{"compound": "m-ZrO2", "system": "Ga_{Zr}-Ga_{Zr} pair, defect charge of 0", "method": "r²SCAN", "remark": "such values missed their lab check, which had only other elements", "initial-state Zr 3d core-level binding energy shift relative to the pristine crystal for an atom 3.3 Å from the defect center [eV]": 0.40, "initial-state Zr 3d core-level binding energy shift relative to the pristine crystal for an atom 4.4 Å from the defect center [eV]": -0.02}
{"compound": "HfZrO4 (hafnium zirconium oxide)", "space_group": "Pc", "system": "Sr_{Hf}-La_{Zr} pair, -1 charge state, polar o-phase, Hf and Zr ordered on alternate (001) planes", "method": "r²SCAN", "remark": "such values missed their lab check, which had only other elements", "initial-state Zr 3d core-level binding energy shift relative to the pristine crystal for an atom 3.4 Å from the defect center [eV]": -0.35}